DFT results

crystal & symmetry & method & elastic stiffness C11 [GPa] & elastic stiffness C12 [GPa] & elastic stiffness C13 [GPa] & elastic stiffness C22 [GPa] & elastic stiffness C23 [GPa] & elastic stiffness C33 [GPa] \\
\hline
CaLaRu₂Si₄ & Pm, monoclinic & r²SCAN & 225 & 89.6 & 68.5 & 174 & 80.5 & 210 \\